Simulation summary

Ni7Al2Si2 (P-6m2, #187)
functional: LDA
near-Fermi-level density of states (DOS, window half-width ≈ 0.4 eV): 0.486 states/eV per atom

W3ReSe8 (P-6m2, #187), at 6 gigapascals
functional: PBE
remark: doubtful: the average over energy may be far from the value at the Fermi level itself, and can even change the other way
near-Fermi-level density of states (DOS, window half-width ≈ 0.4 eV): 0.236 states/eV per atom

SnPbGeSi (Pmm2, #25), +3% isotropic strain within the (001) plane
functional: PW91
near-Fermi-level density of states (DOS, window half-width ≈ 0.4 eV): 0.112 states/eV per atom

ordered Ta0.5Nb0.5C (P-3m1, #164)
functional: LDA
near-Fermi-level density of states (DOS, window half-width ≈ 0.4 eV): 0.329 states/eV per atom